Simulation summary

Crystal; Symmetry; Case; Theory; Result
CsYSnCl6 (cesium yttrium tin chloride); P312, #149; -2.25% (0001) biaxial strain; DFT (r2SCAN); "energy relative to the unstrained structure 2.963 meV per atom; avg. in-plane stress (+ = tension) -0.558 GPa"
MgTe (magnesium telluride); R3m, #160; +1% (0001) biaxial strain; mBEEF; "energy relative to the unstrained structure 1.505 meV per atom; avg. in-plane stress (+ = tension) 0.714 GPa"
Mg4ZnS3Se2; R3m, #160; (0001) plane strained biaxially by +1%, remaining dimensions unchanged; vdW-DF-cx; "energy relative to the unstrained structure 2.009 meV per atom; avg. in-plane stress (+ = tension) 1.306 GPa"
In2GaAlN4; P-42m; -3% biaxial strain in the (001) plane, other dimensions held; DFT-PBEsol; "energy relative to the unstrained structure 28.86 meV per atom; avg. in-plane stress (+ = tension) -12.10 GPa"
Ga4As2BiP; I-4, #82; +1.6% (110) biaxial strain; DFT-PBEsol; "energy relative to the unstrained structure 4.957 meV per atom; avg. in-plane stress (+ = tension) 2.057 GPa"
SrSbBiO6; P312, #149; [11-20] axis strained uniaxially by +3%; OFR2; "energy relative to the unstrained structure 5.591 meV per atom; uniaxial stress σ (positive in tension) 4.045 GPa"
In4AlPAs4; Imm2, #44; [100] axis strained uniaxially by +1%; PET-OMAD-S (machine-learned potential); "energy relative to the unstrained structure 0.622 meV per atom; uniaxial stress σ (positive in tension) 0.743 GPa"
ZnCdP4 (zinc cadmium phosphide); Pc, #7; strained +3% in shear between [010] and [001]; PBEsol+D3(BJ); "energy relative to the unstrained structure 2.049 meV per atom; tangential stress 1.062 GPa"
rhombohedral graphite (C); R-3m; +2.25% shear strain between [1-100] and [11-20]; r²SCAN+rVV10; "energy relative to the unstrained structure 6.358 meV per atom; tangential stress 10.37 GPa"
Si5C3; I-42m; +3% uniaxial strain along [001], other dimensions held; non-SCC DFTB (tight binding); "energy relative to the unstrained structure 6.391 meV per atom; uniaxial stress σ (positive in tension) 4.439 GPa"
KTl2TaO4; Cm; -1.5% biaxial strain in the (001) plane; SevenNet-0 (machine-learned potential); "energy relative to the unstrained structure 1.440 meV per atom; avg. in-plane stress (+ = tension) -0.713 GPa"
stibnite Sb2S3; -; +4.5% (001) biaxial strain; rVV10; "energy relative to the unstrained structure 17.96 meV per atom; avg. in-plane stress (+ = tension) 2.340 GPa"
SnSi3 (tin silicide); Cm, #8; +3% (001) biaxial strain; r²SCAN-L; "energy relative to the unstrained structure 17.89 meV per atom; avg. in-plane stress (+ = tension) 4.180 GPa"
rhombohedral perovskite LaAlO3; -; uniaxially strained by +1.6% along [0001], zero transverse strain; DFT (r2SCAN); "energy relative to the unstrained structure 3.615 meV per atom; uniaxial stress σ (positive in tension) 6.519 GPa"
Fe-Co-Mn compound FeCo4Mn; P6/mmm, #191; [0001] axis strained uniaxially by +2.4%; SevenNet-0 (machine-learned potential); "energy relative to the unstrained structure 5.045 meV per atom; uniaxial stress σ (positive in tension) 6.040 GPa"
chalcopyrite MgSnP2; -; [110] axis strained uniaxially by +1.2%; SevenNet-l3i5 (machine-learned potential); "energy relative to the unstrained structure 0.800 meV per atom; uniaxial stress σ (positive in tension) 0.841 GPa"
ZrO2; Pca21; +1.2% shear strain between [001] and [010]; rigid-ion Morse (force field); "energy relative to the unstrained structure 0.725 meV per atom; tangential stress 1.707 GPa"
2H-YCuO2; P63/mmc; +0.8% uniaxial strain along [0001]; PBEsol+U; "energy relative to the unstrained structure 0.593 meV per atom; uniaxial stress σ (positive in tension) 1.741 GPa"
Al2SnSe (aluminum tin selenide); I-42d, #122; (110) plane strained biaxially by +3%, remaining dimensions unchanged; DFT-PBEsol; "energy relative to the unstrained structure 17.01 meV per atom; avg. in-plane stress (+ = tension) 3.189 GPa"
TeSe2; R-3m, #166; [1-100] axis strained uniaxially by +0.5%; DFT (LDA); "energy relative to the unstrained structure 0.126 meV per atom; uniaxial stress σ (positive in tension) 0.302 GPa"
α-PbO; -; +1.5% (110) biaxial strain; DFT (LDA); "energy relative to the unstrained structure 2.463 meV per atom; avg. in-plane stress (+ = tension) 1.302 GPa"
chalcopyrite CuAlS2; -; [001] axis strained uniaxially by +3%; r²SCAN+D3(BJ); "energy relative to the unstrained structure 3.424 meV per atom; uniaxial stress σ (positive in tension) 2.095 GPa"
27R-SiC; -; (0001) plane strained biaxially by +1.6%, remaining dimensions unchanged; MACE-MPA-0+D3(BJ) (machine-learned potential); "energy relative to the unstrained structure 9.651 meV per atom; avg. in-plane stress (+ = tension) 9.093 GPa"
GaAl3P3Sb; Cm; -2% uniaxial strain along [010]; PET-OMat-S (machine-learned potential); "energy relative to the unstrained structure 3.013 meV per atom; uniaxial stress σ (positive in tension) -2.019 GPa"